[r2SCAN] Mn₂ZnIn (space group #123): bulk modulus = 79 GPa
[r2SCAN] antiperovskite Mn₃IrN: bulk modulus = 174 GPa
[r2SCAN] Pt₅TlP (space group #123): bulk modulus = 212 GPa
[r2SCAN] Sc₅CCl₈ (space group #12): bulk modulus = 37 GPa
[r2SCAN] K2PdH4 (space group I4/mmm): bulk modulus = 16 GPa
[r2SCAN] Ti2PdPt2 (space group P4/mbm): bulk modulus = 193 GPa
[r2SCAN] Sr₂Cu₄AlGe₃ (space group #115): bulk modulus = 79 GPa
[r2SCAN] ErRh₃B₂ (space group #191): bulk modulus = 230 GPa
[r2SCAN] Hf5In (space group P-62m): bulk modulus = 111 GPa
[r2SCAN] LaScPt₂Ga₂ (space group #164): bulk modulus = 111 GPa
[r2SCAN] CaHf₂P₃ (space group #164): bulk modulus = 106 GPa
[r²SCAN+rVV10] C₁₆H₁₇NO₄SZn (space group #4): bulk modulus = 12 GPa
[r2SCAN] Ba2Zn6Ge3 (space group P-62m): bulk modulus = 54 GPa
[r2SCAN] Ba3Sr3Ca (space group P63/m): bulk modulus = 11 GPa
[r2SCAN] Sc3Cu4Si4 (space group Immm): bulk modulus = 129 GPa
[r2SCAN] LaInIrO₆ (space group #163): bulk modulus = 131 GPa
[r2SCAN] GdNiC2 (space group Amm2): bulk modulus = 161 GPa
[r2SCAN] RuRhPt₄ (space group #123): bulk modulus = 273 GPa
[r²SCAN+rVV10] Cs2Y2PuS6 (space group C2/m): bulk modulus = 37 GPa
[r2SCAN] Ni3Ti-type ZrPt₃: bulk modulus = 241 GPa
[r2SCAN] Sc₄InGeN₂ (space group #187): bulk modulus = 119 GPa
[r2SCAN] TiV₃W₂ (space group #164): bulk modulus = 216 GPa
[r2SCAN] Sc₃Ir₂Ga (space group #123): bulk modulus = 134 GPa
[r2SCAN] Zr4InC2Sb (space group P-6m2): bulk modulus = 132 GPa
[r2SCAN] SrCaYBiO₆ (space group #2): bulk modulus = 132 GPa
[r2SCAN] Ni5Al (space group Cmmm): bulk modulus = 205 GPa
[r2SCAN] Cs₅PuO₆ (space group #12): bulk modulus = 34 GPa
[r²SCAN+U] Ca₃Mn₂Si₄O₁₄ (space group #15): bulk modulus = 98 GPa
[r²SCAN+rVV10] C₄H₄N₄O₂Zn (space group #14): bulk modulus = 19 GPa
[r2SCAN] Ti₂AlN (space group #160): bulk modulus = 166 GPa; vs observed: Ti2AlN (MAX 211): bulk modulus = 169 GPa (anvil cell compression)
[r2SCAN] Hf₄RhPd₃ (space group #6): bulk modulus = 157 GPa
[r2SCAN] Cr₂Mn (space group #139): bulk modulus = 92 GPa